Q: What does DFT-r2SCAN give for K2ZrOsO6 [Fm-3m]?
A: The absolute local spin moment on Os including SOC is 0.67 Bohr magnetons.

Q: What does DFT-r2SCAN give for Co2Ir [Pnma]?
A: The absolute local spin moment on Co including SOC is 2.09 Bohr magnetons, the absolute local spin moment on Ir including SOC is 0.76 Bohr magnetons and the net spin magnetic moment including spin–orbit interaction is 4.75 μB per formula unit.